Compound; Symmetry; System; Functional; Result; expt.
Sb2Te3; Immm; -; GGA-PBEsol; "unit-cell edge length a 4.303 Å; b-axis lattice constant 6.238 Å; lattice parameter c 22.79 Å; density 6.799 g cm⁻³; mean NN distance 3.068 Å; smallest interatomic separation 3.026 Å"; Sb2Te3 (rhombohedral, R-3m): density 6.5 g/cm³
MgB2TiO6; R-3; -; GGA-PBE; "unit-cell edge length a 4.691 Å; lattice parameter c 14.76 Å"; -
Ba2LaSbO6; R-3; P-for-O substitution, substituted fraction x = 1/24; GGA-PBE; "unit-cell edge length a 6.233 Å; lattice parameter c 15.34 Å; mean distance between the dopant and the closest atom 2.382 Å; relative variation of the volume per atom 3.330 %"; -
ordered Sn0.5Ge0.5O2; Cmmm; -; GGA-PBEsol; "unit-cell edge length a 6.450 Å; b-axis lattice constant 6.562 Å; lattice parameter c 3.060 Å; density 6.547 g cm⁻³; mean NN distance 1.929 Å; smallest interatomic separation 1.883 Å"; -
GeCrTe3; -; Ga-for-Cr substitution in a sheet, substituted fraction x = 1/6; GGA-PBEsol; "unit-cell edge length a 6.816 Å; thickness t measured between outermost atomic centres 3.489 Å; mean dopant–neighbour distance over the 6 closest atoms 2.828 Å; relative change in area per atom 0.497 %"; -
ordered Ta0.5Nb0.5WS4; Pmm2; Bi-for-S substitution (next to 1 Ta and 2 W), 12.5% Bi-doped; PBE+D3(BJ); "unit-cell edge length a 3.202 Å; b-axis lattice constant 12.60 Å; lattice parameter c 5.601 Å; mean dopant–neighbour distance over the 3 closest atoms 3.014 Å; relative variation of the volume per atom 4.244 %"; -
ZrTi2TaSi8; Pmm2; Sb-for-Si substitution (site 4 of 8), 3.12% Sb-doped; r²SCAN; "unit-cell edge length a 3.590 Å; b-axis lattice constant 3.619 Å; lattice parameter c 14.05 Å; mean dopant–neighbour distance over the 8 closest atoms 2.717 Å; relative variation of the volume per atom 1.659 %"; -
Ge2Bi3SbTe8; Pm; -; rev-vdW-DF2; "unit-cell edge length a 7.534 Å; b-axis lattice constant 4.339 Å; lattice parameter c 13.98 Å; density 7.069 g cm⁻³; mean NN distance 3.017 Å; lattice parameter β (conventional cell) 100.3 deg"; -